Calculated properties

formula; system; functional; remark; result
ZnO (P63mc) with In on 6.25% of the Zn sites (2.6×10²¹ cm⁻³); periodic array of neutral dopants, at the undoped r2SCAN lattice, no spin-orbit coupling; HSE06 on r2SCAN geometries; not checked against measurements; "EF relative to the CB edge (undoped host, rigid bands, equal number of added electrons) 1.760 eV; rigid-band DOS at EF of the host at the same n-type carrier concentration 3.1e+21 per eV per cm³"
β-Ga2O3 (C2/m) with Hf on 8.33% of the Ga sites (3.2×10²¹ cm⁻³); periodic array of neutral dopants, site beside 6 O, at the undoped r2SCAN lattice, no spin-orbit coupling; HSE06 on r2SCAN geometries; not checked against measurements; EF relative to the CB edge (undoped host, equal number of excess electrons, jellium countercharge) 2.039 eV